{"formula": "hexagonal BN", "xc": "r2SCAN+rVV10", "% change in a per 1% change in cell volume": 0.03, "percent c-axis strain at 1% volumetric strain": 0.94}
{"formula": "hexagonal SnMn3", "sg": "P6_3/mmc, No. 194", "xc": "r2SCAN meta-GGA", "% change in a per 1% change in cell volume": 0.36, "percent c-axis strain at 1% volumetric strain": 0.29}
{"formula": "ordered Hg0.25Zn0.75Se", "sg": "Pmn2_1, No. 31", "xc": "r2SCAN+rVV10", "% change in a per 1% change in cell volume": 0.36, "relative change in lattice constant b (%) for a volume expansion of 1%": 0.35, "percent c-axis strain at 1% volumetric strain": 0.29}
{"formula": "BaSiTeO6", "sg": "P312, No. 149", "xc": "r2SCAN meta-GGA", "% change in a per 1% change in cell volume": 0.22, "percent c-axis strain at 1% volumetric strain": 0.56}
{"formula": "orthorhombic VCaO3", "xc": "r2SCAN+U", "% change in a per 1% change in cell volume": 0.28, "relative change in lattice constant b (%) for a volume expansion of 1%": 0.38, "percent c-axis strain at 1% volumetric strain": 0.34}
{"formula": "AlAgGeO4", "sg": "I-4, No. 82", "xc": "r2SCAN meta-GGA", "% change in a per 1% change in cell volume": 0.30, "percent c-axis strain at 1% volumetric strain": 0.41}
{"formula": "ScCrO3", "sg": "Pnma", "xc": "r2SCAN+U", "% change in a per 1% change in cell volume": 0.18, "relative change in lattice constant b (%) for a volume expansion of 1%": 0.48, "percent c-axis strain at 1% volumetric strain": 0.33}
{"formula": "Ti2ZrO6", "sg": "Cm, No. 8", "xc": "r2SCAN meta-GGA", "% change in a per 1% change in cell volume": 0.28, "relative change in lattice constant b (%) for a volume expansion of 1%": 0.30, "percent c-axis strain at 1% volumetric strain": 0.32}
{"formula": "Cu6TaNbS8", "sg": "P-4m2", "xc": "r2SCAN meta-GGA", "% change in a per 1% change in cell volume": 0.33, "percent c-axis strain at 1% volumetric strain": 0.33}
{"formula": "HfP2", "sg": "Pnma, No. 62", "xc": "r2SCAN meta-GGA", "% change in a per 1% change in cell volume": 0.36, "relative change in lattice constant b (%) for a volume expansion of 1%": 0.36, "percent c-axis strain at 1% volumetric strain": 0.28}
{"formula": "ordered In0.25Ga1.75O3", "sg": "P-1, No. 2", "xc": "r2SCAN meta-GGA", "% change in a per 1% change in cell volume": 0.37, "relative change in lattice constant b (%) for a volume expansion of 1%": 0.39, "percent c-axis strain at 1% volumetric strain": 0.27}
{"formula": "ErB2C2", "sg": "P4/mbm, No. 127", "xc": "r2SCAN meta-GGA", "% change in a per 1% change in cell volume": 0.19, "percent c-axis strain at 1% volumetric strain": 0.62}
{"formula": "Cs2NiP2S6", "sg": "P21/c", "xc": "r2SCAN+rVV10", "% change in a per 1% change in cell volume": 0.16, "relative change in lattice constant b (%) for a volume expansion of 1%": 0.37, "percent c-axis strain at 1% volumetric strain": 0.33}
{"formula": "Rh2TbGe2", "sg": "I4/mmm, No. 139", "xc": "r2SCAN meta-GGA", "% change in a per 1% change in cell volume": 0.34, "percent c-axis strain at 1% volumetric strain": 0.33}
{"formula": "Al2Te5", "sg": "C2/m, No. 12", "xc": "r2SCAN+rVV10", "% change in a per 1% change in cell volume": 0.54, "relative change in lattice constant b (%) for a volume expansion of 1%": 0.10, "percent c-axis strain at 1% volumetric strain": 0.51}
{"formula": "Sc2Sr3O6", "sg": "I4/mmm, No. 139", "xc": "r2SCAN meta-GGA", "% change in a per 1% change in cell volume": 0.31, "percent c-axis strain at 1% volumetric strain": 0.39}
{"formula": "AgCaAs", "sg": "P-62m, No. 189", "xc": "r2SCAN meta-GGA", "% change in a per 1% change in cell volume": 0.35, "percent c-axis strain at 1% volumetric strain": 0.30}
{"formula": "paraelectric Al2BaO4", "xc": "r2SCAN meta-GGA", "% change in a per 1% change in cell volume": 0.38, "percent c-axis strain at 1% volumetric strain": 0.25}
{"formula": "SiS2", "sg": "P2_1/c, No. 14", "xc": "r2SCAN+rVV10", "% change in a per 1% change in cell volume": 0.46, "relative change in lattice constant b (%) for a volume expansion of 1%": 0.39, "percent c-axis strain at 1% volumetric strain": 0.11}
{"formula": "Nb2SrBa3O9", "sg": "P-3m1, No. 164", "xc": "r2SCAN meta-GGA", "% change in a per 1% change in cell volume": 0.18, "percent c-axis strain at 1% volumetric strain": 0.63}
{"formula": "ordered Mg0.25Zn0.75O", "sg": "Pmn2_1, No. 31", "xc": "r2SCAN meta-GGA", "% change in a per 1% change in cell volume": 0.33, "relative change in lattice constant b (%) for a volume expansion of 1%": 0.32, "percent c-axis strain at 1% volumetric strain": 0.36}
{"formula": "β-ZrSi", "xc": "r2SCAN meta-GGA", "% change in a per 1% change in cell volume": 0.39, "relative change in lattice constant b (%) for a volume expansion of 1%": 0.30, "percent c-axis strain at 1% volumetric strain": 0.31}
{"formula": "Al4ZnAs4Se", "sg": "R3m, No. 160", "xc": "r2SCAN meta-GGA", "% change in a per 1% change in cell volume": 0.34, "percent c-axis strain at 1% volumetric strain": 0.33}
{"formula": "TiAl3-type Pd3Ta", "xc": "r2SCAN meta-GGA", "% change in a per 1% change in cell volume": 0.34, "percent c-axis strain at 1% volumetric strain": 0.33}